When a (100)-oriented surface of Nb5W2 in I4/mmm, tetragonal (4.8 Å film) is calculated with hybrid DFT (HSE06), the D(E) averaged from about 0.2 eV below to about 0.2 eV above EF is 0.595 states/eV per atom.
When a (100)-oriented surface of Ag2Sn in I4/mmm, tetragonal (5.5 Å film) is calculated with hybrid DFT (HSE06) (remark: doubtful: it includes the strain energy of another functional's geometry), the specific surface energy is 0.62 J/m².